Computed values

Pd<sub>5</sub>Sn (No. 67)
functional: r²SCAN
elastic stiffness constant C<sub>11</sub>: 248 GPa
elastic stiffness constant C<sub>12</sub>: 154 GPa
elastic stiffness constant C<sub>13</sub>: 122 GPa
elastic stiffness constant C<sub>22</sub>: 209 GPa
elastic stiffness constant C<sub>23</sub>: 164 GPa
elastic stiffness constant C<sub>33</sub>: 226 GPa

NaBi<sub>2</sub>OsO<sub>6</sub> (No. 146)
functional: r²SCAN
max. atomic-sphere spin moment m<sub>s</sub>: 1.31 Bohr magnetons

CrFe<sub>6</sub>Ge (No. 200)
functional: r²SCAN
unscreened free-carrier plasma energy ħω_p: 3.96 eV
energy of the lowest-lying plasmon: 19.22 eV
plasmonic figure of merit −ε′/ε″ at 633 nm: 0.20
solar absorptance α<sub>s</sub> (opaque): 38 %
daylight transmission at 10 nm thickness: 17 %
average imaginary part of the interband relative permittivity (800–2500 nm): 44

Pb<sub>3</sub>GeBr<sub>8</sub> (No. 166)
functional: r²SCAN+rVV10
V<sub>zz</sub> at the Ge nucleus: 1.89 ×10²¹ V/m²
germanium electric field gradient (EFG) asymmetry parameter: 0.00
Ge quadrupolar coupling magnitude: 8.94 MHz
highest NQR transition frequency for Ge: 1.49 MHz

Y<sub>2</sub>FeO<sub>5</sub> (No. 62)
functional: r²SCAN+U
site-projected magnetic moment of Fe: 3.28 Bohr magnetons

K<sub>2</sub>PuBr<sub>6</sub> (No. 12)
functional: r²SCAN+U
hull distance: 13 meV atom⁻¹
density ρ: 4.11 g/cm3

C14H12Cl2Te2 (C2/c)
functional: r²SCAN+rVV10
average volume of carbon atoms by Bader partitioning: 10.3 Å^3
average volume of hydrogen atoms by Bader partitioning: 6.4 Å^3
average volume of tellurium atoms by Bader partitioning: 39.1 Å^3
average volume of chlorine atoms by Bader partitioning: 31.4 Å^3

Li<sub>2</sub>CaNbF<sub>8</sub> (No. 82)
functional: HSE06
computed E<sub>g</sub>^dir: 3.24 eV

SrCuAlS3 (P21/m)
functional: r²SCAN
VB1–VB2 splitting: 0.48 eV

Mg<sub>3</sub>VO<sub>4</sub> (No. 13)
functional: HSE06
computed bandgap energy: 3.38 eV

NiPd<sub>4</sub>Pt<sub>3</sub> (No. 139)
functional: r²SCAN
volume magnetization μ<sub>0M</sub>: 0.27 T
spin polarization at E<sub>F</sub>: -26 %

BaLaAgS<sub>3</sub> (No. 62)
functional: r²SCAN+rVV10
shortest Ag–S bond length: 2.49 Å
shortest La–S bond length: 2.93 Å
shortest Ba–S bond length: 3.12 Å

Sr<sub>3</sub>Au<sub>2</sub>As<sub>4</sub> (No. 12)
functional: r²SCAN+rVV10
shortest As–As distance: 2.53 Å
shortest Au–As bond length: 2.54 Å
shortest Sr–As bond length: 3.22 Å

SrCd2Sb2 (P-3m1)
functional: r²SCAN+rVV10
effective hole mass parallel to the ab plane: 0.24 m0
hole eff. mass (c direction): 0.49 m0

Ga2Se2S (Cc)
functional: r²SCAN shifted to the HSE06 gap
long-wavelength index of refraction: 2.53
high-frequency dielectric constant ε<sub>∞</sub>: 6.42
n at 589 nm: 2.76
long-wavelength birefringence: 0.069
double refraction for 589 nm light: 0.126
direct optical absorption onset E<sub>onset</sub> at 1 μm⁻¹: 2.15 eV

Tl<sub>2</sub>CdSnO<sub>6</sub> (No. 146)
functional: r²SCAN
hull distance: 22 meV atom⁻¹
cohesive energy (E<sub>coh</sub>): 3.75 eV per atom
density ρ: 8.99 g/cm3
formation energy with SOC: -1.172 eV per atom

Cs<sub>2</sub>CrTiS<sub>4</sub> (No. 70)
functional: r²SCAN+rVV10
mean net atomic charge of Cs from Bader analysis: 0.83 e
mean net atomic charge of Cr from Bader analysis: 1.18 e
mean net atomic charge of Ti from Bader analysis: 1.74 e
mean net atomic charge of S from Bader analysis: -1.14 e

RuZn<sub>3</sub> (No. 139)
functional: r²SCAN
net magnetization: 0.00 μ_B/atom

Ti<sub>3</sub>SnC (No. 63)
functional: r²SCAN
formation energy per atom: -0.71 eV per atom

C<sub>11</sub>H<sub>10</sub>N<sub>2</sub>O<sub>2</sub>S<sub>2</sub> (No. 2)
functional: r²SCAN+rVV10
hull distance: 284 meV atom⁻¹
cohesive energy (E<sub>coh</sub>): 4.88 eV per atom
density ρ: 1.64 g/cm3

La<sub>3</sub>Fe<sub>2</sub>Si<sub>2</sub>N<sub>3</sub> (No. 139)
functional: r²SCAN
density of states at the Fermi energy: 0.24 per eV per atom

C<sub>3</sub>H<sub>10</sub>N<sub>10</sub>O (No. 2)
functional: r²SCAN+rVV10
computed E<sub>g</sub>^dir: 2.66 eV

Ca<sub>2</sub>MgSnN (No. 123)
functional: r²SCAN
dip position in the reflection spectrum: 590 nm
R<sub>min</sub> at the reflectivity dip: 27 %

La<sub>6</sub>YS<sub>8</sub> (No. 225)
functional: r²SCAN+rVV10
V<sub>zz</sub> at the La nucleus: 2.84 ×10²¹ V/m²
lanthanum electric field gradient (EFG) asymmetry parameter: 0.55
La quadrupolar coupling magnitude: 14.1 MHz
highest NQR transition frequency for La: 2.94 MHz
V<sub>zz</sub> at the Y nucleus: 0.00 ×10²¹ V/m²